DFT results

With PBEsol on r²SCAN+rVV10 geometries, we obtain for a vacuum-separated HfO2 (100) slab containing 6 cation planes and constructed from the non-centrosymmetric orthorhombic structure (space group Pca2_1) (c is the polar axis, 1×2 cell, bare, 1 La substituting Hf plus 1 F substituting O per 51 Å² cell, in the second cation layer) (remark: not checked against measurements) a solution energy (taking up hexagonal La2O3 and HF and giving off monoclinic HfO2 and H2O) of -0.402 eV per La and a change on doping in the vacuum-level step (face near the dopants minus far face) of -0.30 eV.
Calculations on a free-standing (111) film of 6 cation layers cut from polar orthorhombic (Pca21) ZrO2 (polar axis c, 1×2 cell, with 2 × (OH⁻ added on the positive face and H⁺ added on the negative face), doped with 2 La for Zr and 1 O vacancy per 92 Å² cell, dopants in the middle layers) with LDA on r²SCAN+rVV10 geometries (remark: not checked against measurements) yield a solution energy (taking up hexagonal La2O3 and giving off monoclinic ZrO2) of 0.395 eV per La.